First-principles data

crystal, symmetry, system, observed, method, remark, result
Al3Sb2As, Cmcm, -, -, mBEEF, -, D(E) averaged from about 0.4 eV below to about 0.4 eV above EF 0.308 states/eV per atom
CsGeTaS5, "P-1, No. 2", at 2 GPa, -, DFT-PBEsol, -, calculated smallest direct gap 0.502 eV
Cs2SrCdSb2, "P-4m2, No. 115", -, -, DFT-HSE06, -, atomic volume 42.0 Å^3/atom
W3Se3S2Te, "Cm, No. 8", -, -, rev-vdW-DF2, -, reciprocal of the direction-averaged inverse hole effective mass 0.877 mₑ; optical transition energy (median) 3.850 eV
Cu3Pb3Se5Te, "P3m1, No. 156", -, -, PBEsol+DMFT, -, largest local d moment surviving at long times in the paramagnet 0.008 Bohr magnetons; largest instantaneous d-electron local moment 0.247 Bohr magnetons; quasiparticle mass enhancement 1/Z 1.000
Ga2AsTe, "P6_3/mmc, No. 194", -, -, rev-vdW-DF2, doubtful, D(E) averaged from about 0.2 eV below to about 0.2 eV above EF 0.396 states/eV per atom
BaLaNiSbO6, Cm, -, -, M08-SO, -, max. atomic spin moment ms 1.757 Bohr magnetons
Mg2LaBiO6, "R3, No. 146", -, -, DFT-HSE06, -, conduction-band effective mass 0.55 mₑ
α-oxygen, -, "-4.5% biaxial strain in the (100) plane, other dimensions held", -, DFT (LDA), -, net spin moment 1.00 μB/atom
VCo5Cu2, "I4/mmm, No. 139", -, -, SevenNet-0 (machine-learned potential), -, formation enthalpy 0.01 eV per atom
MgTiNi4, F-43m, -, -, SevenNet-l3i5 (machine-learned potential), -, "longitudinal wave speed cL in a polycrystal 6.265 km s⁻¹; speed of sound (shear waves, polycrystal) 3.053 km s⁻¹; θD from elastic constants 438.6 K"
Ba5V4NiO15, "Cmmm, No. 65", -, -, PBE+U, -, atomic volume 12.9 Å^3/atom
W3VSe8, "P-6m2, No. 187", -1.6% biaxial strain in the (10-10) plane, -, rev-vdW-DF2, -, net spin moment 0.07 μB/atom
AuSnSb, "C2, No. 5", -, -, WC, -, D(E) averaged from about 0.2 eV below to about 0.2 eV above EF 0.102 states/eV per atom
indium monosulfide, "Pnnm, No. 58", +3% shear strain between [010] and [001], -, DFT-r2SCAN, -, reciprocal of the direction-averaged inverse hole effective mass 0.554 mₑ; strain energy 1.285 meV per atom; tangential stress 0.540 GPa
La4RuNi3, Pmm2, -, -, DFT-r2SCAN, doubtful: it relaxed to a cell whose proportions differ from the given one's by over 8%, "D(E) averaged from about 0.2 eV below to about 0.2 eV above EF 0.692 states/eV per atom; G_VRH 12.42 GPa; E_Hill 34.71 GPa; Poisson's ratio (Voigt–Reuss–Hill average) 0.397; longitudinal wave speed cL in a polycrystal 3.106 km s⁻¹; speed of sound (shear waves, polycrystal) 1.282 km s⁻¹"
Mg2SiS4, "P-3m1, No. 164", -2% uniaxial strain along [11-20], -, DFT-PBEsol, -, "reciprocal of the direction-averaged inverse hole effective mass 1.103 mₑ; strain energy 1.548 meV per atom; uniaxial stress (+ tensile, − compressive) -1.260 GPa"
Mn2HgC, "R-3m, No. 166", -, -, AM05, -, net spin moment 1.13 μB/atom
orthorhombic tin monoselenide, "Pnma, No. 62", +6.75% shear strain between [100] and [001], -, r²SCAN+rVV10, -, avg. NN distance rNN 2.750 angstrom; shortest Sn–X distance (X in the first shell) 2.740 angstrom; longest Sn bond length in the first coordination shell 2.782 angstrom
PdHBr6, "C2/m, No. 12", -, -, HSE06+D3(BJ), doubtful: it includes the strain energy of another functional's geometry, formation enthalpy -0.26 eV per atom
Zr5WZn2, "I4/mmm, No. 139", -, -, DFT-PBEsol, -, atomic volume 18.8 Å^3/atom
TaMoReSe6, "Cm, No. 8", -, -, SevenNet-0+D3(BJ) (machine-learned potential), -, atomic volume 20.4 Å^3/atom
Y4N3, "R-3m, No. 166", at 4 GPa, -, PET-OMat-S (machine-learned potential), -, atomic volume 16.8 Å^3/atom
silicon disulfide, "P4_2/nmc, No. 137", -, -, r²SCAN+D3(BJ), -, c33 29.79 GPa; c44 11.93 GPa; Poisson's ratio (Voigt–Reuss–Hill average) 0.246
AlSc6InN8, "C2/m, No. 12", -, -, DFT (LDA), doubtful: it includes the strain energy of another functional's geometry, formation enthalpy -1.87 eV per atom
Co3Pt2Fe3, R-3m, -, -, MACE-MPA-0 (machine-learned potential), -, formation enthalpy 0.00 eV per atom
SrMnIn3, "Pm-3m, No. 221", +2% uniaxial strain along [001], -, DFT-r2SCAN, -, net spin moment 0.00 μB/atom
Co3Pt2Al3, "R-3m, No. 166", -, -, MACE-MPA-0 (machine-learned potential), without LO-TO splitting, highest Γ-point phonon frequency 370 1/cm
Y3Ru2In, P4/mmm, -, -, DFT-r2SCAN, -, atomic volume 21.9 Å^3/atom
4H-silicon carbide, -, +2.4% shear strain between [1-100] and [0001], "unstrained SiC (4H, P63mc): band gap 3.3 eV", DFT-HSE06, -, calculated Eg 3.06 eV
Ga2SiO5, Pnma, -, -, r²SCAN+D3(BJ), -, calculated smallest direct gap 4.236 eV
rock-salt LuBi, Fm-3m, -1% uniaxial strain along [001], -, PET-OMAD-S (machine-learned potential), -, atomic volume 29.7 Å^3/atom